A freestanding sheet of ordered InTe$_{0.5}$Se$_{0.5}$ (P6$_3$mc) (2 layers thick) was studied in r2SCAN+D3(BJ), where its effective mass of electrons equals 0.17 m₀.